First-principles data

With r²SCAN, we obtain for Si10C9Br in Cm, No. 8 (two widely spaced dopants) a shortest Br···Br pair distance d_min of 5.535 angstrom.
With r²SCAN, we obtain for Mo6S7Br in R-3, No. 148 (two widely spaced dopants) a shortest Br···Br pair distance d_min of 5.481 angstrom.